L11 NiCu (space group R-3m), (10-10) surface, 5.0 Å film / r²SCAN / surface energy 2.28 J m⁻²
VNiSi (space group #216), (110) facet, 5.8 Å film / PET-OMat-S (machine-learned potential) / surface energy 2.07 J m⁻²
barium pernitride (BaN2) (space group #15), (010) facet, 6.5 Å film / r²SCAN / surface energy 0.64 J m⁻²
ordered GaP0.4As0.6 (space group #160), (11-20) facet, 8.0 Å film / PBE+D3 (remark: doubtful: it includes the strain energy of another functional's geometry) / surface energy 0.83 J m⁻²